[DD-PBE0 on HSE06 geometries] θ-aluminium oxide (space group C2/m), Hf–Ga defect pair (Hf_Al–Ga_Al), charge 0, spin 1/2, on the Al site with 4 O at a mean 1.77 Å and the Al site with 6 O at a mean 1.93 Å, about C1 symmetry, nucleus: Al with 6 O at 1.80 to 2.01 Å, 4.42 Å from the atom with the most spin (remark: this charge is never the stable one): ²⁷Al quadrupolar coupling constant = -7.00 MHz, spin density integrated over the atom's Voronoi cell = 0.007 electrons